Computed values

| Compound | Space group | System | Method | Lowest zone-center optical phonon frequency (negative if imaginary) [cm-1] |
|---|---|---|---|---|
| ScPb2TaO6 | Amm2, orthorhombic | +1% biaxial strain in the (001) plane | DFT (PBE) | 39.10 |
| vanadium nitride (VN) | P63mc, hexagonal | - | DFT (PBEsol) | 108.4 |
| BN | P63/mmc | +2% biaxial strain in the (0001) plane | r2SCAN+rVV10 | 27.86 |
| Al2AsN | P4/mmm, tetragonal | -3% uniaxial strain along [100] | r2SCAN meta-GGA | -347.4 |